We ran r2SCAN on Zr$_2$CuAuIn$_2$ (Pm) and found that its minimum Cu–In interatomic distance is 2.66 Å, its minimum Zr–Cu interatomic distance is 2.67 Å, its minimum Au–In interatomic distance is 2.76 Å and its minimum Zr–Au interatomic distance is 2.76 Å.
When Y4BSe3 (Cmmm) is calculated with r2SCAN, the elastic constant C$_{11}$ is 145 GPa, the elastic constant C$_{12}$ is 35.5 GPa, the elastic constant C$_{13}$ is 62.4 GPa, the elastic constant C$_{22}$ is 169 GPa, the elastic constant C$_{23}$ is 28.2 GPa and the elastic constant C$_{33}$ is 156 GPa.